First-principles data

| formula | symmetry | functional | remark | result |
|---|---|---|---|---|
| K7Pt4(CN)16·6H2O | P-1 | r2SCAN+rVV10 | metallic, and in good metals electrons carry most of the heat | Pugh's ratio B/G 2.38; speed of longitudinal sound waves 3.45 km s⁻¹; shear sound velocity 1.79 km s⁻¹; Debye velocity 2.00 km s⁻¹; Debye temperature 246 K; minimum lattice thermal conductivity κ_min 0.66 W m-1 K-1 |
| hexagonal Be2Gd2GeSi | P-6m2 | r2SCAN | - | atomic volume 18.2 A^3/atom |